We ran harmonic transition-state theory on optB88-vdW//rev-vdW-DF2 on Ru(C6H6)(chd)* → Ru(C6H6)* + chd* on the Ru(10-15) surface (chd: 1,3-cyclohexadiene) (remark: the same calculation in rev-vdW-DF2 missed its lab check on barriers; the barrier may be too low, as DFT didn't follow the whole path; DFT didn't follow the whole path) and found that its log10 of the forward rate constant in s⁻¹ (200 °C) is 11.1, its log10 of the forward rate constant in s⁻¹ (300 °C) is 11.4, its log10 of the forward rate constant in s⁻¹ (400 °C) is 11.6, its log10 of the backward rate constant in s⁻¹ (300 °C, per site at unit coverages) is -8.8 and its log10 of the reaction probability per collision from the gas (300 °C) is 0.0. When the reaction cyclo[C(CHCH)CCHCHCHCH]* + O* → cyclo[C(CHCH)CCCHCHCH]* + OH* on Mo(321) is calculated with harmonic transition-state theory on rev-vdW-DF2 (remark: this method missed its lab check on barriers), the log10 of the forward rate constant in s⁻¹ (200 °C, per site at unit coverages) is 2.7, the log10 of the forward rate constant in s⁻¹ (300 °C, per site at unit coverages) is 4.5, the log10 of the forward rate constant in s⁻¹ (400 °C, per site at unit coverages) is 5.8 and the log10 of the backward rate constant in s⁻¹ (300 °C, per site at unit coverages) is 2.7. When the reaction MoCp2* + H* → Mo(Cp)* + CpH* on Mo/Si-terminated tetragonal MoSi2(110) is calculated with harmonic transition-state theory on optB88-vdW//rev-vdW-DF2 (remark: the same calculation in rev-vdW-DF2 missed its lab check on barriers; the saddle is only one stage's, and another may be higher; DFT didn't follow the whole path), the log10 of the forward rate constant in s⁻¹ (200 °C, per site at unit coverages) is -2.2, the log10 of the forward rate constant in s⁻¹ (300 °C, per site at unit coverages) is 0.5, the log10 of the forward rate constant in s⁻¹ (400 °C, per site at unit coverages) is 2.4 and the log10 of the backward rate constant in s⁻¹ (300 °C, per site at unit coverages) is -0.6. When the reaction Ir(C2H4)* → Ir* + C2H4* on Ir(111) precovered with 3.9 CO per nm² (simulation cell of 1.03 nm² in the surface plane) is calculated with harmonic transition-state theory on r²SCAN+rVV10//rev-vdW-DF2 (remark: the same calculation in rev-vdW-DF2 missed its lab check on clean surfaces' barriers; DFT didn't follow the whole path), the log10 of the forward rate constant in s⁻¹ (200 °C) is -2.7, the log10 of the forward rate constant in s⁻¹ (300 °C) is -0.1, the log10 of the forward rate constant in s⁻¹ (400 °C) is 1.7 and the log10 of the backward rate constant in s⁻¹ (300 °C, per site at unit coverages) is 10.3. When the reaction CCHC* → CHC* + C* on Rh(111) precovered with 13.9 O per nm² (1.01 nm² cell) is calculated with harmonic transition-state theory on r²SCAN+rVV10//rev-vdW-DF2 (remark: the same calculation in rev-vdW-DF2 missed its lab check on clean surfaces' barriers; the surface itself rearranges; the layer rearranges into a higher form than its reference, and a lower one may exist; an adsorbed state may be short-lived; the saddle has no imaginary mode on a rigid slab; the barrier may be too low, as DFT didn't follow the whole path; the slab's lower magnetic state isn't used), the log10 of the forward rate constant in s⁻¹ (200 °C) is -12.1, the log10 of the forward rate constant in s⁻¹ (300 °C) is -7.6 and the log10 of the forward rate constant in s⁻¹ (400 °C) is -4.4. We ran harmonic transition-state theory on optB88-vdW//rev-vdW-DF2 on the reaction SiHCl2* → SiCl2* + H* on Ni/Si-terminated NiSi(111) (remark: the same calculation in rev-vdW-DF2 missed its lab check on barriers) and found that its log10 of the forward rate constant in s⁻¹ (200 °C) is 8.7, its log10 of the forward rate constant in s⁻¹ (300 °C) is 9.4, its log10 of the forward rate constant in s⁻¹ (400 °C) is 9.9 and its log10 of the backward rate constant in s⁻¹ (300 °C, per site at unit coverages) is 5.1.